First-principles data

amorphous InGaZnO₄ (a-InGaZnO₄), Ga atom (neighbours O at 1.86, 1.89, 1.92, 1.93 and 2.00 Å; nearest metal In at 2.94 Å), sample 7, generated by quenching, no defect introduced
functional: HSE06 ΔSCF on r²SCAN geometries
remark: not checked against measurements; a learned potential made the glass
ΔEB(Ga 2p) with respect to the pristine-film Ga average: -0.28 eV